the InKGe2O6(001) surface (C2/c, monoclinic) (10.9 Å thick layer) was studied in DFT (PBEsol), where its surface energy equals 0.92 J/m2. A neutral N vacancy (site 3 of 4) in Hf3Si3N8 (C2) (28-atom cell) was studied in mBJ, where its net spin moment of the cell equals 1 μB and its largest spin moment on one atom equals 0.343 μB. the MoLuRa2O6(110) surface (Fm-3m, cubic) (8.9 Å thick layer) was studied in r2SCAN meta-GGA, where its density of states within about 0.2 eV of the Fermi level equals 0.500 states/eV per atom. Al2Ti6C (Fm-3m, cubic) was studied in DFT (PBEsol), where its lowest optical phonon at the zone centre (negative if imaginary) equals 113.2 cm⁻¹. A (110) film of AuAg4 (about 9 Å thick ({210} on the underlying cubic axes), with Cu for the outermost Ag) was studied in HSE06 hybrid DFT, where its calculated band gap equals 0.00 eV. Within r2SCAN meta-GGA, cadmium on the rhodium site (Cd(Rh)) in L10 RhV (1 out of 16) is found to have a substitution energy of 1.54 eV. the orthorhombic lanthanum titanium trioxide(100) surface (5.6 Å thick layer) was studied in HSE06 hybrid DFT, where its work function equals 2.66 eV. corundum-type In2O3 (R-3c) was studied in DFT (PBEsol), where its formation energy equals -1.62 eV/atom. Measurements on In2O3 (R-3c) find a formation enthalpy of -925.92 kJ/mol (α, 298 K). Within r²SCAN+rVV10, a neutral Co vacancy in a sheet of CoPtSe4 (36-atom cell) is found to have a work function of 5.59 eV. Arsenic on the gold site (AsAu) in AuPd3Te8 (C2/m, monoclinic) (1 out of 4) was studied in r²SCAN+SOC, where its density of states within about 0.4 eV of the Fermi level equals 0.477 states/eV per atom. Germanium on the aluminum site (GeAl) in Al3RhHf2 (R-3m, rhombohedral) (16.7% Ge-doped) was studied in DFT-LDA, where its density of states within about 0.4 eV of the Fermi level equals 0.768 states/eV per atom. MoHfO4 (I41/amd, tetragonal) was studied in r²SCAN+rVV10, where its calculated widest gap near the Fermi level equals 1.797 eV and its calculated gap between filled and empty levels equals 1.797 eV. Within DFT (PBEsol), Al3Co2 (R-3m, rhombohedral) is found to have an elastic constant C13 of 74.93 GPa, an elastic constant C33 of 306.9 GPa, an elastic constant C44 of 56.92 GPa, a largest spin moment on one atom of 0.567 μB, a Poisson's ratio (Hill average) of 0.291 and a longitudinal speed of sound in a polycrystal of 6.611 km/s. Ni4TiHf2Si4 (Immm, orthorhombic) was studied in rev-vdW-DF2, where its density of states within about 0.4 eV of the Fermi level equals 0.430 states/eV per atom. C14 Be2W (P63/mmc) was studied in DFT-LDA, where its density of states within about 0.4 eV of the Fermi level equals 0.249 states/eV per atom. Within r2SCAN meta-GGA, AlIr2Mo (P4/mmm, tetragonal) is found to have a density of states within about 0.2 eV of the Fermi level of 0.268 states/eV per atom and a mean Fermi velocity of 7.547 10⁵ m/s. Within MS-PBEl, a neutral Y vacancy (next to 3 As, 1 S and 2 Te) in Y6As3TeS2 (C2/m) (36-atom cell, from the pure elements) (remark: doubtful: it includes the strain energy of another functional's geometry) is found to have a formation energy of 2.12 eV. Within r2SCAN meta-GGA, Nb4SbSe8 (F-43m, cubic) is found to have a lattice constant a of 10.71 Å, a density of 6.092 g/cm³, a mean distance to the nearest neighbour of 2.589 Å and a shortest distance between two atoms of 2.544 Å. Within GFN1-xTB (tight binding), a neutral Ge vacancy (site 2 of 6) in Ge2SiC (Pm) (24-atom cell) is found to have a density of states within about 0.4 eV of the Fermi level of 0.228 states/eV per atom. Strontium on the potassium site (SrK) in cubic potassium hexafluoromanganate(IV) (1 out of 8) was studied in r2SCAN meta-GGA, where its lattice constant a equals 8.065 Å, its mean distance from the doped site to its 12 nearest neighbours equals 2.718 Å and its change in volume per atom equals -1.924 %. Neutral tungsten on the selenium site (WSe) (site 3 of 6) in a sheet of WZrPdSe6 (periodic cell with 27 atoms) was studied in r2SCAN meta-GGA, where its density of states within about 0.4 eV of the Fermi level equals 0.279 states/eV per atom. Ga3Mn (P42/mnm, tetragonal) was studied in DFT (PBEsol), where its magnetic moment equals 0.25 μB/atom. Within DFT (PBEsol), the (100) surface of Tl2MnSnTe4 (I-42m) (4.2 Å film) (remark: not the ground state) is found to have a surface energy of 0.23 J/m2. Within HSE03, the Mo2W2Ta(0001) surface (R-3m, rhombohedral) (9.1 Å thick layer) is found to have a density of states within about 0.2 eV of the Fermi level of 0.653 states/eV per atom.